Calculated properties

| compound | space group | method | remark | result |
|---|---|---|---|---|
| K$_{4}$Cm$_{2}$(CO$_{3}$)$_{3}$F$_{4}$ | C2 | DFT-HSE06 | - | calculated direct band gap 6.14 eV; calculated E$_{g}$ (with SOC) 5.55 eV |
| RaCuSF | P4/nmm | DFT-HSE06 | - | calculated E$_{gap}$ 2.6 eV |
| double perovskite Sm$_{2}$MgIrO$_{6}$ | - | DFT-r2SCAN | - | mean Bader charge on samarium atoms 2.20 e; mean Bader charge on magnesium atoms 1.75 e; mean Bader charge on iridium atoms 1.69 e; mean Bader charge on oxygen atoms -1.31 e |
| LaMgAg$_{4}$Al$_{2}$ | R$\bar{3}$m | DFT-r2SCAN | - | worst-axis resistivity scaling figure of merit ρ$_{0}$ × λ 16.7 ×10⁻¹⁶ Ω m² |
| NiCuSn$_{2}$ | P$\bar{3}$m1 | DFT-r2SCAN | - | unsigned quadrupole coupling constant (QCC) of Cu 29.2 MHz; highest NQR transition frequency for Cu 14.6 MHz; electric field gradient V$_{zz}$ at Sn 8.14 ×10²¹ V/m²; EFG asymmetry parameter η at the Sn site 0.00 |
| NaNpMo2O8 | I-4 | DFT-HSE06 | - | calculated E$_{gap}$ 1.7 eV |
| LaRhSi$_{2}$ | Cmcm | DFT-r2SCAN | metallic, and in good metals electrons carry most of the heat | κ$_{el}$ at 300 K from the Wiedemann–Franz relation 20 W/mK; K/G 2.35; longitudinal sound velocity 5.43 km s⁻¹; transverse wave speed c$_{T}$ 2.83 km s⁻¹; mean sound speed 3.17 km s⁻¹; Θ$_{D}$ 351 K; glass limit of κ$_{lat}$ 0.86 W/mK |
| AcP$_{3}$O$_{9}$ | C222$_{1}$ | DFT-r2SCAN | - | mean Bader charge on actinium atoms 2.49 e; mean Bader charge on phosphorus atoms 3.89 e; mean Bader charge on oxygen atoms -1.57 e |
| high-temperature LaIr$_{2}$Si$_{2}$ | - | DFT-r2SCAN | metallic, and in good metals electrons carry most of the heat | κ$_{el}$ at 300 K from the Wiedemann–Franz relation 15 W/mK; K/G 2.52; longitudinal sound velocity 4.96 km s⁻¹; transverse wave speed c$_{T}$ 2.53 km s⁻¹; mean sound speed 2.83 km s⁻¹; Θ$_{D}$ 324 K; glass limit of κ$_{lat}$ 0.82 W/mK |
| C5H9N2O4P | P21 | r2SCAN+rVV10 shifted to the HSE06 gap | - | refractive index at 589 nm for light polarized along b 1.65; refractive index at 589 nm for light polarized at 10° to a 1.66; RI at 589 nm (close to the ab-plane normal) 1.83 |
| Ag$_{2}$Ta$_{2}$(P$_{2}$O$_{7}$)$_{3}$ | P6$_{3}$/m | DFT-r2SCAN | - | in-plane (ab) electron effective mass 1.8 m_e; effective mass of electrons along the crystallographic c axis 2.9 m_e |
| CoRh$_{5}$S$_{8}$ | F$\bar{4}$3m | DFT-HSE06 | - | calculated direct band gap 1.08 eV |
| V$_{6}$C$_{3}$N | R3 | DFT-r2SCAN | metallic, and in good metals electrons carry most of the heat | κ$_{el}$ at 300 K from the Wiedemann–Franz relation 9.6 W/mK; K/G 2.22; longitudinal sound velocity 8.74 km s⁻¹; transverse wave speed c$_{T}$ 4.64 km s⁻¹; mean sound speed 5.18 km s⁻¹; Θ$_{D}$ 715 K; glass limit of κ$_{lat}$ 2.2 W/mK |
| SrCaTi2N4 | P4mm | DFT-r2SCAN | - | in-plane (ab) electron effective mass 0.23 m_e |
| Ca$_{2}$Ga$_{5}$Ge | Cmcm | DFT-r2SCAN | - | electric field gradient V$_{zz}$ at Ge -7.36 ×10²¹ V/m²; EFG asymmetry parameter η at the Ge site 0.26; unsigned quadrupole coupling constant (QCC) of Ge 34.9 MHz; highest NQR transition frequency for Ge 5.78 MHz |
| La2HfCo9 | R-3m | DFT-r2SCAN | - | mean Bader charge on lanthanum atoms 1.07 e; mean Bader charge on hafnium atoms 1.66 e; mean Bader charge on cobalt atoms -0.42 e |
| NaCr$_{2}$MoF$_{8}$ | C2/m | r2SCAN+U shifted to the HSE06 gap | - | E$_{onset}$ (direct absorption, α = 1/μm) 3.51 eV; calculated absorption threshold measured from the band-gap energy 0.09 eV; E$_{onset}$ (direct absorption, α = 10/μm) 5.68 eV; direct contribution to the absorption coefficient at 589 nm 0.00 per μm; η$_{max}$ of an ideal 0.5 μm thick solar cell (direct transitions only) 1.2 % |
| Nb$_{4}$AlGeC$_{2}$ | P$\bar{6}$m2 | DFT-r2SCAN | - | Fermi-level DOS projected onto Nb 4d orbitals (per eV per Nb atom) 0.47; Fermi-level DOS projected onto Al 3p orbitals (per eV per Al atom) 0.088; Fermi-level DOS projected onto Ge 4s orbitals (per eV per Ge atom) 0.014; Fermi-level DOS projected onto Ge 4p orbitals (per eV per Ge atom) 0.26; Fermi-level DOS projected onto C 2p orbitals (per eV per C atom) 0.061 |
| NbCuSi | Pnma | DFT-r2SCAN | - | mean Bader charge on niobium atoms 1.05 e; mean Bader charge on copper atoms -0.43 e; mean Bader charge on silicon atoms -0.62 e |
| Sc$_{2}$ON | R$\bar{3}$m | DFT-r2SCAN | - | shear modulus G 144 GPa; Young's modulus 348 GPa; Poisson ratio 0.21; crystal density 4.46 g cm⁻³; bulk modulus of elasticity 199 GPa; elastic anisotropy (universal index) 0.02 |
| CuGeTeO$_{6}$ | C2/c | r2SCAN shifted to the HSE06 gap | - | n(0) 1.95; optical permittivity ε$_{opt}$ 3.82; refractive index n (λ = 589 nm) 2.00; optical birefringence (λ → ∞) 0.027; birefringence (λ = 589 nm) 0.018; V-number 25 |
| Pt$_{2}$AgAu | R$\bar{3}$m | DFT-r2SCAN | - | volume-normalised absorption cross-section of a small spherical particle in water over 400–700 nm 19 μm²/μm³; volume-normalised absorption cross-section of a small spherical particle in water over 700–1350 nm 4.0 μm²/μm³ |
| Sn3GeBr8 | R-3m | r2SCAN+rVV10 | - | calculated E$_{gap}$ 2.2 eV |
| Y$_{2}$CuInS$_{4}$ | Cmcm | DFT-r2SCAN | - | electric field gradient V$_{zz}$ at Y 0.81 ×10²¹ V/m²; EFG asymmetry parameter η at the Y site 0.86; electric field gradient V$_{zz}$ at Cu -1.98 ×10²¹ V/m²; EFG asymmetry parameter η at the Cu site 0.76; unsigned quadrupole coupling constant (QCC) of Cu 10.5 MHz; highest NQR transition frequency for Cu 5.75 MHz |
| Gd$_{2}$MoO$_{6}$ | I4$_{1}$/acd | DFT-r2SCAN | - | average electron effective mass 3.70 m_e |
| C$_{10}$H$_{10}$N$_{4}$NiS$_{4}$ | C2/c | r2SCAN+rVV10 | - | energy above the convex hull 249 meV/atom; cohesion energy 4.70 eV atom⁻¹; crystal density 1.74 g cm⁻³ |
| K$_{3}$Ti$_{8}$O$_{17}$ | Cm | DFT-HSE06 | - | calculated direct band gap 1.31 eV |
| indium monosulfide | C2/m | r2SCAN+rVV10 | - | unsigned quadrupole coupling constant (QCC) of S 5.25 MHz; highest NQR transition frequency for S 2.69 MHz |
| Y$_{2}$Au$_{4}$InGa$_{3}$ | P$\bar{4}$m2 | DFT-r2SCAN | - | bulk modulus B 104 GPa |
| SrPd$_{2}$Bi$_{2}$ | C2/m | r2SCAN+rVV10 | - | spectral reflectance R(λ) at 450 nm 40 %; spectral reflectance R(λ) at 550 nm 51 %; spectral reflectance R(λ) at 633 nm 51 %; spectral reflectance R(λ) at 650 nm 51 % |
| Sr3Pd7In2 | R-3m | DFT-r2SCAN | - | spectral reflectance R(λ) at 450 nm 51 %; spectral reflectance R(λ) at 550 nm 57 %; spectral reflectance R(λ) at 633 nm 58 %; spectral reflectance R(λ) at 650 nm 58 % |
| C$_{34}$H$_{20}$CaO$_{8}$ | P$\bar{1}$ | r2SCAN+rVV10 | - | H 1s orbital occupancy per atom 0.7; centre of gravity of the occupied H 1s states with respect to the top of the valence band -5.84 eV; C 2p orbital occupancy per atom 2.7; centre of gravity of the occupied C 2p states with respect to the top of the valence band -4.74 eV; O 2p orbital occupancy per atom 4.7; centre of gravity of the occupied O 2p states with respect to the top of the valence band -3.63 eV |